crystal, system, method, remark, result
β-trisilicon tetranitride, "C at the N position next to C at the N position, charge -1, spin 1/2, on the N site with 3 Si at a mean 1.73 Å and the N site with 3 Si at a mean 1.73 Å, about C3h symmetry, nucleus: Si with 3 N at 1.74 to 1.76 Å and 1 C at 1.78 Å, 1.78 Å from the atom with the most spin, mean of 6 alike", DFT-HSE06, this charge is never the stable one; the isotropic part lacks core polarization, Fermi-contact hyperfine coupling a for silicon-29 21.8 MHz; anisotropic part b of the silicon-29 hyperfine interaction (where A∥ = a + 2b) -1.61 MHz
rutile-type TiO2 with 1 Si substituted for Ti per 8 formula units, "P1 structure, (110) film constrained to the RuO2 lattice", DD-PBE0 on r2SCAN+rVV10 geometries, not checked against measurements; for one orientation of the dopants, computed VBM–CBM gap 3.04 eV